DFT results

| compound | case | functional | remark | formation energy with the Fermi level at midgap [eV] |
|---|---|---|---|---|
| anosovite-type Ta3N5 | interstitial Co atom (Co(i)), optimal growth conditions for doping, Co at 0 eV on a chemical-potential scale where the pure element is 0 | r2SCAN with HSE06 band edges | a lower state may be missing; not checked against measurements | 0.23 |